* Ba2Ir3Pt (space group C2/c): GGA-PBEsol density of electronic states g(E) within roughly 0.4 eV on either side of the Fermi level 0.914 states/eV per atom
* CuSb (space group P21/m): r²SCAN V/N 18.7 A^3/atom
* Sr2HfNbO6 (space group P4/mmm): MACE-MPA-0 (machine-learned potential) incompressibility 162 GPa
* Mg2AlSi2 (space group Immm): GGA-PBEsol (remark: without LO-TO splitting) highest-frequency Γ mode without LO–TO splitting 435 cm^-1